Q: What does r²SCAN give for the (101) surface plane of Pd4RhY5 in P4/mmm (6.8 Å film)?
A: The surface energy is 1.43 J/m2.

Task: estimate the PBEsol result for the (100) surface plane of Au2PtY in I4/mmm (4.1 Å film).
Answer: surface energy 1.46 J/m2

Task: estimate the HSE06 result for the (110) surface plane of Fe2GeMn in F-43m (7.9 Å film) (remark: doubtful: it includes the strain energy of another functional's geometry).
Answer: surface energy 1.09 J/m2

Task: estimate the vdW-DF2 result for the (10-10) surface plane of AlCoTi in P63/mmc (10.8 Å film) (remark: doubtful: it includes the strain energy of another functional's geometry).
Answer: surface energy 2.13 J/m2